An O atom (bonded to 1 In, 1 Ga and 1 Zn at 1.85 to 2.10 Å) in amorphous InGaZnO4 of low density (5.53 g/cm³) (defect-free, quenched sample 5) was studied in r2SCAN with semicore states (remark: such values missed their lab check; a learned potential made the glass), where its C_Q (e²qQ/h) of ¹⁷O equals 6.82 MHz.